First-principles data

GeS2 in the amorphous state, one N2 molecule, lowest-energy site in one cell, centered 3.78 Å from the nearest atom of the pristine glass, shortest contact N–S 3.28 Å / r2SCAN on r2SCAN+rVV10 geometries (remark: not checked against measurements; a learned potential made the glass) / energy of solution from the gas phase (negative if energetically favourable): -0.10 eV